Calculations on TaWMo in P3m1 with DFT (PBE) yield a volume of 16.6 Å3/atom.